DD-PBE0 gives interstitial H in amorphous In-Si oxide (In:Si = 5:1) (Fermi level at the conduction band minimum, against ½H2) (remark: a learned potential made the glass; the activation energy is too high, to judge by measurements on In-Ga-Zn oxides) an inter-sample standard deviation of the lowest formation energy plus the long-range migration barrier, charge state +1 of 0.13 eV.